| Formula | System | Functional | Remark | Result |
|---|---|---|---|---|
| vacuum-separated ZrO2 (001) slab containing 6 cation planes and constructed from the non-centrosymmetric orthorhombic structure (space group Pca2_1) | polar direction c, 27 Å² surface cell with 1 H⁺ attached to the negative face and 1 F⁻ to the positive face | one-shot HSE06 on r2SCAN+rVV10 orbitals and geometries | not checked against measurements; rough, as the bare film leaves this phase | adsorption energy ΔE_ads of HF on the bare slab, normalized per pair of surface charges added (negative if stabilizing) -1.264 eV |
| unsupported (100) nanosheet comprising 8 cationic layers of t-Hf0.5Zr0.5O2 (P42/nmc) | indexing cell: 3.6 × 3.6 × 5.2 Å, cation order: alternating Hf/Zr planes, H2O coverage: 1 per 37 Å² cell on each face | one-shot HSE06 on r2SCAN+rVV10 orbitals and geometries | the same calculation in r2SCAN+rVV10 missed its lab check; it may have no barrier to the lower form; rough, as the bare film leaves this phase; only metastable | E_ads per H2O on the clean slab (negative if exothermic) -1.286 eV |
| a free-standing (001) film of 2 cation layers cut from tetragonal (P42/nmc) HfO2 | indexed on a 3.6 × 3.6 × 5.2 Å cell, with 2 × (O replaced by 2 F) on each face per 25 Å² cell | PBEsol on r2SCAN+rVV10 geometries | not checked against measurements; the film left that phase as it relaxed, and what it became depends on the search; the bare film was held to its symmetry | substitution energy per O replaced with 2 F, relative to the clean slab, with HF as reactant and H2O as by-product (negative if exothermic) -2.082 eV |